r2SCAN, static, by perturbation theory gives orthorhombic BeSiN2 (Pna21) a static powder SHG coefficient of 1.11 pm/V and a zero-frequency NLO coefficient d for co-polarized fields, maximized over direction of 1.36 pm/V. r2SCAN+rVV10 predicts that LiO$_2$ (C2/m) has a net spin moment of 0.00 μB per atom. r²SCAN predicts that WRaO$_4$ (I4$_1$/a) has a calculated E$_{gap}$ of 5.35 eV. r²SCAN gives CdSrAsH (P3m1) a clamped-ion dielectric permittivity ε(∞) of 8.76, a lowest optical phonon frequency ω$_{opt}$(Γ) of 98 cm^-1, a highest phonon frequency at Γ with the non-analytical term correction of 1236 cm^-1 and a mean infrared-active phonon frequency of 130 cm^-1. r²SCAN gives Cu2GeS3 (Cmc21) a volume per atom of 18.3 Å³/atom. HSE06 predicts that AlGaO$_3$ (R3c) has a volume per atom of 9.0 Å³/atom. DD-r2SCANH with spin-orbit coupling gives RuLaNaH$_6$ (F$\bar{4}$3m) a calculated E$_{gap}$ of 4.24 eV. r²SCAN predicts that κ-Ga$_2$O$_3$ (Pna2$_1$) has a ρ of 6.13 g/cc, a formation energy with respect to competing phases of 16 meV atom⁻¹ and an E$_{coh}$ per atom of 4.91 eV atom⁻¹. Measurements on Ga2O3 (α, R-3c) find a density of 6.44 g/cm³ (X-ray density). Measurements on Ga2O3 (β, monoclinic, C2/m) find a cohesive energy of 4.9031 eV per atom (0 K). HSE06+D3 predicts that Be$_2$CaAs$_2$ (P$\bar{3}$m1) has a heat of formation of -0.75 eV atom⁻¹. PBEsol gives ThBiAs (P4/nmm) a smallest principal value of the phonon-limited resistivity tensor at room temperature of 12.30 micro-ohm cm, a resistivity anisotropy ρ$_{max}$/ρ$_{min}$ of 2.04, a phonon contribution to the electrical resistivity at 77 K (Ziman formula) of 2.96 micro-ohm cm, a phonon-limited temperature coefficient of resistivity α (300 K) of 0.35 % per K, an electron mean free time in the Drude model at room temperature of 15.1 fs and a PBEsol plasma energy of 4.68 eV. an optimally tuned hybrid (PBE-based, with a spin-orbit correction) gives HgTe$_2$O$_5$ (P2$_1$) a calculated lowest direct band gap minus fundamental band gap from the optimally tuned hybrid of 0.22 eV. anisotropic Eliashberg theory in r2SCAN gives CaSrBa$_2$ (Fm$\bar{3}$m) a T$_c$ (anisotropic Eliashberg, r2SCAN) of 0.1 K. HSE06 predicts that BaPbSn2O6 (R3) has a net spin moment of 0.00 μB per atom. r2SCAN+rVV10 predicts that ZrGe$_2$O$_6$ (R3) (no spin) has a heat of formation of -2.41 eV atom⁻¹. a learned potential, at 300 K with vibrations, on a structure that the potential relaxed and DFT didn't predicts that Li3MoF6 (R3) has a finite-temperature volume V at room temperature (MLIP, vibrations included) of 10.68 Å³/atom. r2SCAN+rVV10 predicts that Li2BeSe2 (Ibam) (remark: without LO-TO splitting) has a highest phonon wavenumber at q = 0 (without LO–TO splitting) of 516 cm^-1.